Calculated properties

Compound; Space group; Case; Functional; Density of electronic states g(E) within roughly 0.4 eV on either side of the Fermi level [states/eV per atom]
MgSc2In; Fm-3m; -; r2SCAN; 0.736
tetragonal La2Ni2Sn; #127; neutral missing lanthanum atom (v_La), 30-atom cell; HSE06; 0.467
hexagonal LuPtAs; #194; nickel incorporated on the platinum sublattice (Ni_Pt), 1 in 12; HSE06; 0.183
TiCu2Al; P4mm; neutral Ti vacancy (site 3 of 3), 48-atom cell; vdW-DF2; 0.570